Calculated properties

| formula | case | theory | remark | dissociation energy at 0 K [eV] |
|---|---|---|---|---|
| SiH3⁻ loss from Al(SiH3)Cl2⁻ to form AlCl2 in the gas phase | - | ωB97M-V//ωB97X-D3(BJ) | not checked against measurements | 2.74 |
| the gas-phase dissociation C2F3Br⁻ → CFBr + CF2⁻ | parent molecule: bromotrifluoroethylene | ωB97M-V//ωB97X-D3(BJ) | not checked against measurements | 3.98 |
| H⁻ + CF$_3$O dissociation channel of the weakly bound gas-phase adduct CF$_3$OH⁻ | parent molecule: trifluoromethanol | ωB97M-V//ωB97X-D3(BJ) | not checked against measurements | 4.84 |
| gas-phase dissociation SiMe2Cl2⁺ → SiMe2Cl⁺ + Cl | - | ωB97M-V//ωB97X-D3(BJ) | not checked against measurements | 1.37 |
| gas-phase dissociation Ir(thd)(CO)2⁻ → Ir(thd)(CO)⁻ + CO | thd: 2,2,6,6-tetramethyl-3,5-heptanedionato | ωB97M-V//ωB97X-D3(BJ) | not checked against measurements | 1.79 |
| gas-phase dissociation CH2FCF3⁻ (much stretched) → CH2FCF2 + F⁻ | parent molecule: 1,1,1,2-tetrafluoroethane | ωB97M-V//ωB97X-D3(BJ) | not checked against measurements; the ion is at best metastable | 1.48 |
| the gas-phase dissociation InBr⁺ → In⁺ + Br | - | ωB97M-V//ωB97X-D3(BJ) | not checked against measurements | 0.33 |
| CuF(OH)⁻(g) → CuF⁻(g) + OH(g) | - | ωB97M-V//ωB97X-D3(BJ) | not checked against measurements; the double hybrid and the other functionals disagree | 4.56 |